Calculated properties

1. Ni-In compound Ni$_{2}$In$_{3}$ [P-3m1], (11-20) slab, 6.5 Å film: HSE06 hybrid DFT theoretical VBM–CBM gap 0.00 eV
2. cadmium mercury zinc selenide Cd$_{2}$Hg$_{2}$ZnSe$_{5}$ [Cm]: HSE06 hybrid DFT volume 27.9 Å3/atom
3. hafnium nickel silicide HfNi$_{2}$Si$_{2}$ [I4/mmm]: vdW-DF2 average DOS within approximately ±0.4 eV of the Fermi level 0.585 states/eV per atom
4. PtNiCu3 [Imm2]: DFT (PBEsol) (remark: without LO-TO splitting) highest optical phonon frequency at Γ 256 cm^-1
5. rubidium thallium sulfide RbTlS [P3m1]: r2SCAN meta-GGA theoretical maximum bandgap in the neighbourhood of the Fermi energy 1.834 eV, theoretical energy gap between occupied and unoccupied states 1.834 eV
6. Sn$_{3}$Si$_{4}$C$_{3}$ [P1], B$_\text{C}$ (site 3 of 3), 1 in 9: r2SCAN meta-GGA ΔE$_{sub}$ -0.72 eV
7. FeC6N6H8O2 [C2/m]: HSE06 hybrid DFT theoretical energy gap between occupied and unoccupied states 3.252 eV, maximum site-projected spin moment 3.638 μ_B
8. W7Mo [R-3m], neutral W vacancy (site 2 of 3), 32-atom cell, Mo-rich: r2SCAN+D3(BJ)+SOC (remark: doubtful: it includes the strain energy of another functional's geometry) defect formation energy 3.80 eV
9. calcium chromium nickel arsenide CaCrNiAs$_{2}$ [I-4m2]: optB88-vdW average DOS within approximately ±0.4 eV of the Fermi level 0.596 states/eV per atom, degree of spin polarisation around E$_{F}$ 27.10 %, maximum site-projected spin moment 2.191 μ_B
10. lanthanum gold zinc arsenide LaAuZnAs$_{2}$ [P3m1], (11-20) slab, 6.5 Å film: DFT (PBEsol) surface energy γ 0.78 J/m^2
11. MoSeTe [P6$_{3}$mc], 2D sheet, 1 layer: rev-vdW-DF2 theoretical VBM–CBM gap 1.33 eV
12. Fe-Ga compound FeGa [R-3m], Ru$_\text{Fe}$ (site 1 of 3), 1 in 13: r2SCAN meta-GGA ΔE$_{sub}$ 0.25 eV
13. Ru-Zn compound RuZn$_{3}$ [I4/mmm], (100) slab, 5.6 Å film: r2SCAN meta-GGA average DOS within approximately ±0.2 eV of the Fermi level 0.778 states/eV per atom
14. niobium silicide NbSi [P2$_{1}$3], Ta$_\text{Nb}$, 1 in 16: WC average DOS within approximately ±0.4 eV of the Fermi level 0.508 states/eV per atom
15. Cd$_{6}$SSe$_{4}$Te [Cm], neutral Vac$_\text{Cd}$ (site 2 of 6), 36-atom cell, from the pure elements: r2SCAN+D3(BJ)-ATM defect formation energy 3.50 eV
16. Hf$_{3}$S$_{4}$Te$_{2}$ [P-3m1]: r2SCAN+D3(BJ) average DOS within approximately ±0.4 eV of the Fermi level 0.192 states/eV per atom
17. GaBAs$_{2}$ [P3m1], (11-20) slab, 3.7 Å film: SCAN (remark: doubtful: it includes the strain energy of another functional's geometry) surface energy γ 0.41 J/m^2
18. barium lanthanum palladium antimonide BaLaPd$_{2}$Sb$_{2}$ [P-3m1], Bi$_\text{Sb}$, 1 in 8: r2SCAN meta-GGA (remark: doubtful) average DOS within approximately ±0.4 eV of the Fermi level 0.406 states/eV per atom
19. Ba-Sr-Zn compound Ba$_{2}$SrZn [P4mm], (110) slab, 8.5 Å film: DFT (PBEsol) workfunction 2.49 eV
20. lithium scandium ruthenium oxide LiSc$_{2}$RuO$_{6}$ [P2$_{1}$/c], Ti$_\text{Sc}$, 1 in 8: HSE06 hybrid DFT (remark: not the ground state; doubtful) theoretical maximum bandgap in the neighbourhood of the Fermi energy 1.249 eV
21. scandium aluminum nitride ScAlN$_{2}$ [P3m1], (11-20) slab, 8.3 Å film: optB88-vdW theoretical VBM–CBM gap 2.40 eV
22. CaRuCoSi2 [I-4m2]: DFT (PBEsol) volume 15.6 Å3/atom
23. Y-Pd-Ni compound Y$_{4}$PdNi [C2/c]: AM05 average DOS within approximately ±0.4 eV of the Fermi level 1.228 states/eV per atom
24. BaAuSbSe$_{3}$ [P2$_{1}$/m], (010) slab, 4.1 Å film: HSE06 hybrid DFT theoretical VBM–CBM gap 1.01 eV